Calculated properties

GaZn [#166] / HSE06 / density of states N(E) averaged over approximately E$_F$ ± 0.2 eV 0.246 states/eV per atom / ⟨v$_F$⟩ 15.74 10⁵ m/s